Calculated properties

DFT-HSE06 predicts that a Ge atom (bonded to 2 Si at 2.33 to 2.38 Å, 1 Al at 2.38 Å and 1 Ge at 2.42 Å; bonded to the added Al; 1.8 Å into the Si0.75Ge0.25 from the Si0.75Ge0.25/SiO2 interface at the channel's lower face) at a Si dangling bond (backed by two Ge and one O) with Al in place of the Si (charge 0; 0.7 Å into the Si0.75Ge0.25 from the Si0.75Ge0.25/SiO2 interface at the channel's lower face) in a stack of HfO2/SiO2 gate stack on Si0.75Ge0.25(001) biaxially strained to Si (remark: one small model of the interface; the alloy is an ordered stand-in) has an intrinsic-atomic-orbital (IAO) charge of Ge (ground state) of -0.31 e.
r2SCAN+rVV10 gives the reaction O-H* + Zr(MeCp)2Me(OMe) → O-Zr(MeCp)2Me* + MeOH (first ligand exchange) on hydroxylated m-ZrO2(-111) (4.5 bridging OH nm⁻²) (1.33 nm² supercell) a length of the new Zr-O bond in the product of 1.96 Å.
rev-vdW-DF2 gives an ordered monolayer of the amine C18H39N (R-NH2 → RNH2*, R = octadecyl) on bare rutile SnO2(110) (2.33 molecules/nm², 1 per cell) (remark: not checked against measurements; sensitive to the slab's thickness) a reaction energy per molecule (from the uncoated surface and the gas, negative if favourable) of -3.41 eV and a reaction energy per area (from the uncoated surface and the gas, negative if favourable) of -8.0 eV/nm².
LAK on r2SCAN geometries predicts that the nearest metal to an H on metal at an O vacancy holding two H (charge 0) in Ga-Zn-O in the amorphous phase (Ga:Zn at. ratio 1:2) (remark: such values missed their lab check; a learned potential made the glass; some sites include a lasting rearrangement of the glass) has a size of the quadrupole coupling C_Q of ⁷¹Ga (highest of 7 sites where that is Ga) of 20.6 MHz and a scatter (1σ) of the size of the quadrupole coupling C_Q of ⁷¹Ga (over 7 sites where that is Ga) of 3.8 MHz.
r2SCAN on r2SCAN+rVV10 geometries predicts that reacted SiCl4 (split into Cl2Si (on O) and 2 × Cl (on Ga)) on clean β-Ga2O3(010) surface (surface concentration Γ = 0.73 nm⁻²) (remark: the surface is metastable, as it has a lower form; other products may be lower) has a shift of the vacuum level by the adsorbate (relative to the adsorbate-free surface) of 0.05 eV.
transition-state theory with Eckart tunneling on r2SCAN-D4//ωB97X-D3(BJ) predicts that the gas-phase insertion Si(CH3)3(N(CH3)2) + GeH2 → CH3GeH2Si(CH3)2N(CH3)CH3 (remark: the same calculation in ωB97M-V missed its lab check on rates; may be far slower at low pressure) has a log10 of the rate constant in cm³ molecule⁻¹ s⁻¹ (100 °C, high-pressure limit) of -19.8, a log10 of the rate constant in cm³ molecule⁻¹ s⁻¹ (200 °C, high-pressure limit) of -18.9, a log10 of the rate constant in cm³ molecule⁻¹ s⁻¹ (300 °C, high-pressure limit) of -18.2 and a log10 of the rate constant in cm³ molecule⁻¹ s⁻¹ (400 °C, high-pressure limit) of -17.7.
DFT-r2SCAN gives an O vacancy capturing one H in amorphous In-Si-O (In:Si = 5:1) (0 charge state, H–In bond lengths 1.80 Å and 2.27 Å, shortest H···O distance 2.66 Å) (remark: a learned potential made the glass) a Bader charge of H of -0.42 e.
ωB97X-D3(BJ) gives the addition reaction Ta((CH3)3CN)(N(CH3)2)3(g) + SiH4(g) → Ta((CH3)3CNH)(N(CH3)2)3(SiH3)(g) an activation entropy at 298 K and 1 bar (from separated reactants, singlet path) of -142.4 J/(mol K) and a zero-point contribution to the activation enthalpy (from separated reactants, singlet path) of 0.1 kJ/mol.
r2SCAN-D4/SMD//B3LYP-D4 gives the aqueous reaction H3PO4 + H8O7Si5 (SMILES O[Si]12O[SiH2]O[SiH](O[SiH2]O1)O[SiH2]O2) → H2O + H9O10PSi5 (SMILES O=P(O)(O)O[Si]12O[SiH2]O[SiH](O[SiH2]O1)O[SiH2]O2) (in pure water, 1 M undissociated molecules, continuum solvation only) (remark: checked against only a few measurements) a Gibbs energy of reaction at 25 °C of 17.4 kJ/mol.
DFT-PBEsol predicts that interstitial Ge in zinc-blende ZnS in F-43m (in the lowest form on its migration path) (remark: a rival form or path lies close; not checked against measurements) has a relaxation volume (charge 0) of 29.9 Å³.
DFT-PBEsol predicts that S diffusion in fcc Ir along the Σ3 (111) symmetric tilt grain boundary with tilt axis [1-10] (remark: the same calculation in r2SCAN missed its lab check; the defect probably lies lower away from the boundary) has an energy of the S interstitial or interstitialcy above the most stable state of S there of 2.60 eV.
PBEsol ΔSCF on r2SCAN+rVV10 geometries gives an O atom (bonded to C, and to Hf of the surface) of intact adsorbed W(CO)6 on monoclinic HfO2 (-111) surface after fluorination (18.3 × 10¹⁴ F atoms/cm²) (surface concentration Γ = 0.76 nm⁻²) (remark: its lab check passed, but had no case like this; the surface is metastable, as it has a lower form; a bond of the surface opens) a core-level O 1s binding energy (from the vacuum level of the adsorbate-free surface, calibrated to one measured line) of 539.66 eV and a core-level O 1s binding-energy shift (relative to the substrate's own line) of 1.83 eV.
DFT-HSE06 predicts that Ge on Si's site next to Zn on Si's site in diamond cubic Si in Fd-3m (net spin 1 μB at charge -1 and 0 μB at charge -2) (remark: the carrier changes its orbital on the way; such barriers missed their lab check, and real ones can be far lower) has a classical capture barrier from the configuration-coordinate curves (electron capture at charge -1) of 0.09 eV, a Marcus capture barrier (electron capture at charge -1) of 0.13 eV and a Marcus capture barrier (hole capture at charge -2) of 0.42 eV.
ωB97M-V//r2SCAN+rVV10 gives the reaction AsH2C(CH3)3(g) + CH3* → AsHC(CH3)3* + CH4(g) (exchange with a surface group; the molecule's H atom bonds to the surface group's C atom, and the rest of the molecule stays on the surface) at a surface In atom on otherwise bare InP(111)A-(2 × 2) surface (H bonded to a neighbouring P, A = 1.80 nm² per cell) (remark: not checked against measurements) an activation barrier (from the adsorbed state) of 1.16 eV, a transition-state energy (relative to the separated reactants) of 0.27 eV and a reverse barrier (from the adsorbed products) of 1.72 eV.
DFT-HSE06 gives a complex of a monovacancy and the fluorine interstitial (V_Ge–F_i) in alpha-Ge (experimental lattice parameters, q = 0, S = 1/2, approximately Cs symmetry) (remark: sensitive to the k-mesh) a net spin on all the F atoms of 0.04 electrons and a net spin on all the Ge atoms of 0.96 electrons.
HSE06-D3(BJ)//r2SCAN+rVV10 predicts that the reaction Pd(CF3COO)* + Cl* + CF3COOH(g) → Pd(CF3COO)2* + HCl(g) at a top Pd atom (originally bonded to 4 Cl) on (110) face of alpha-PdCl2 (1.55 nm² surface cell) (remark: not checked against measurements) has a reaction energy of the ligand's uptake of 0.67 eV.
DFT-r2SCAN gives the Cu_Ni–O_Ni pair (with O off-center) in NiAl in Pm-3m (CsCl-type structure, 108-site supercell, pair separation 4.94 Å, lattice-site separation 4.05 Å, no shared host neighbors, O coordinated by 4 Al and 1 Ni) a change in the relaxation volume on pairing of 0.1 Å³, a largest displacement of a host atom of 0.29 Å, a Bader charge of Cu of -1.38 e, a shortest Cu-Al distance of 2.50 Å, a displacement of Cu off the lattice site of 0.01 Å and a Bader charge of O of -1.71 e.
r2SCAN+rVV10 predicts that In and Lu co-doped wurtzite AlN (8.33% and 8.33% of cation sites, respectively) (fully relaxed, one Al40In4Lu4N48 SQS, uniform switching through the layered hexagonal (P6_3/mmc) structure) has a mean travel of the anions relative to the cations of 1.186 Å and an effective charge of an anion over its travel of -2.98 e.
r2SCAN+rVV10 predicts that the ligand transfer F* + GaCl3 → Cl* + GaFCl2, which hands Cl to a top La atom (originally bonded to 9 F) on LaF3(0001) (1.33 nm² surface cell) has a length of the new Cl-La bond in the product of 3.11 Å.
harmonic transition-state theory on RPBE//rev-vdW-DF2 predicts that the reaction Mo(CO)4* → Mo(CO)3* + CO* on Mo/Si-terminated tetragonal MoSi2(110) (remark: a ligand is bound by another atom than usual) has a log10 of the forward rate constant in s⁻¹ (200 °C) of 13.0, a log10 of the forward rate constant in s⁻¹ (300 °C) of 13.1 and a log10 of the forward rate constant in s⁻¹ (400 °C) of 13.1.
DFT-r2SCAN gives a complex of antisite gallium on the antimony sublattice and antisite gallium on the antimony sublattice (GaSb–GaSb) in zinc blende GaSb in F-43m (lowest formation energy configuration for each q) (remark: not checked against measurements) a relaxation volume (charge -2, Fermi level at the valence band top) of -19.1 Å³, a relaxation volume (charge -2, Fermi level at the conduction band bottom) of -64.3 Å³, a slope of the formation energy with tensile biaxial strain in the (001) plane (charge -2, Fermi level at the valence band top, minimum over orientations) of 38 meV/%, a slope of the formation energy with tensile biaxial strain in the (001) plane (charge -2, Fermi level at the valence band top, maximum over orientations) of 144 meV/%, a slope of the formation energy with tensile strain under uniaxial stress along [110] (charge -2, Fermi level at the valence band top, minimum over orientations) of 12 meV/% and a slope of the formation energy with tensile strain under uniaxial stress along [110] (charge -2, Fermi level at the valence band top, maximum over orientations) of 141 meV/%.
DFT-HSE06 predicts that a complex of antisite gallium on the arsenic sublattice and an arsenic vacancy (GaAs–VAs) in ZB GaAs (lowest formation energy configuration for each q) has a relaxation volume (charge +1, Fermi level at the valence band top) of 24.2 Å³, a relaxation volume (charge +1, Fermi level at the conduction band bottom) of 43.0 Å³, a slope of the formation energy with tensile biaxial strain in the (001) plane (charge +1, Fermi level at the valence band top, minimum over orientations) of -145 meV/%, a slope of the formation energy with tensile biaxial strain in the (001) plane (charge +1, Fermi level at the valence band top, maximum over orientations) of -85 meV/%, a slope of the formation energy with tensile strain under uniaxial stress along [110] (charge +1, Fermi level at the valence band top, minimum over orientations) of -75 meV/% and a slope of the formation energy with tensile strain under uniaxial stress along [110] (charge +1, Fermi level at the valence band top, maximum over orientations) of -16 meV/%.
DFT-PBEsol predicts that the band of the Si-O stretch of OH bonded to Si (the lower in wavenumber of 2 such; one mode per cell) at the reacting site after the step O-H* + SiMe2(NMe2)2 → O-SiMe(NMe2)2* + CH4 on α-cristobalite SiO2(101) with 4.9 single silanols per nm² (1.6 nm² cell) (remark: not checked against measurements; the product may have lower forms) has an infrared intensity (per cell, field normal to the surface) of 110 km/mol.
ωB97M-V//r2SCAN+rVV10 gives SiMe3(NMe2) adsorbed on hydroxylated α-Al2O3(1-102), with 4.1 terminal OH and 4.1 bridging OH per nm² (molecular adsorption, coverage 0.82 nm⁻²) (remark: not checked against measurements) an adsorption energy (negative if bound) of -0.80 eV.